| Compound | Space group | Case | Method | Remark | Result |
|---|---|---|---|---|---|
| polar orthorhombic hafnia | Pca2<sub>1</sub> | point defect N<sub>i</sub> | r²SCAN with HSE06 band edges | further charges may be stable | full width at half maximum of the emission band at room temperature for electron capture at charge 0 0.77 eV |
| Li2SrGeS4 | I-42m | S vacancy | r²SCAN with HSE06 band edges | further charges may be stable | full width at half maximum of the emission band at room temperature for electron capture at charge +1 0.55 eV |
| Cu<sub>2</sub>O<sub>14</sub>Sr<sub>9</sub>Zn<sub>4</sub> | C2/m | point defect Fe<sub>Zn</sub>, site 4i at 0.39 0 0.8 | r²SCAN with HSE06 band edges | - | PL band width W(300 K) for hole capture by the 0 state 0.62 eV |
| rocksalt calcium selenide | - | point defect F<sub>Se</sub> | r²SCAN+rVV10 with HSE06 band edges | - | PL band width W(300 K) for hole capture by the 0 state 0.49 eV |
| O<sub>8</sub>SiZr<sub>3</sub> | I-42m | point defect N<sub>O</sub>, site 8i at 0.2 0.2 0.42 | r²SCAN with HSE06 band edges | - | full width at half maximum of the emission band at room temperature for electron capture at charge 0 0.74 eV |
| yavapaiite-type BaO<sub>8</sub>P<sub>2</sub>Sn | - | point defect N<sub>O</sub>, site 8j at 0.02 0.26 0.31 | r²SCAN with HSE06 band edges | - | full width at half maximum of the emission band at room temperature for electron capture at charge 0 0.81 eV |
| GaO<sub>5</sub>SrTa | C2/c | point defect Pm<sub>Sr</sub> | r²SCAN with HSE06 band edges | further charges may be stable | PL band width W(300 K) for hole capture by the 0 state 0.66 eV |
| 2H-molybdenum disulphide | - | point defect Co<sub>i</sub> | r²SCAN+rVV10 with HSE06 band edges | - | PL band width W(300 K) for hole capture by the -1 state 0.17 eV |
| krieselite (Al<sub>2</sub>F<sub>2</sub>GeO<sub>4</sub>) | - | point defect Ge<sub>Al</sub> | r²SCAN with HSE06 band edges | - | PL band width W(300 K) for hole capture by the -1 state 0.83 eV |
| H<sub>6</sub>NaRuY | F-43m | point defect Ru<sub>Y</sub> | r²SCAN with HSE06 band edges | further charges may be stable | full width at half maximum of the emission band at room temperature for electron capture at charge +1 0.53 eV |
| zinc-blende CdTe | F-43m | Cr on Cd's site | hybrid DFT (HSE06) | - | PL band width W(300 K) for hole capture by the -1 state 0.21 eV |
| Ta4Co5As5 | I-4 | Si on As's site, site 8g at 0.09 0.21 0.75 | r²SCAN with HSE06 band edges | further charges may be stable | full width at half maximum of the emission band at room temperature for electron capture at charge 0 0.30 eV |
| BaS<sub>4</sub>SnZn | Fdd2 | point defect V<sub>Zn</sub>, site 16b at 0.07 0.13 0.21 | r²SCAN+rVV10 with HSE06 band edges | further charges may be stable | full width at half maximum of the emission band at room temperature for electron capture at charge -1 0.43 eV |
| Sr2MgTeO6 | C2/m | Mg on Te's site | r²SCAN with HSE06 band edges | further charges may be stable | full width at half maximum of the emission band at room temperature for electron capture at charge -1 0.53 eV |
| post-aragonite barium carbonate | - | point defect O<sub>i</sub> | r²SCAN with HSE06 band edges | further charges may be stable | full width at half maximum of the emission band at room temperature for electron capture at charge -1 1.00 eV |
| luzonite-type Ga<sub>3</sub>InP<sub>4</sub> | P-43m | point defect Ni<sub>Ga</sub> | r²SCAN with HSE06 band edges | - | PL band width W(300 K) for hole capture by the -2 state 0.25 eV |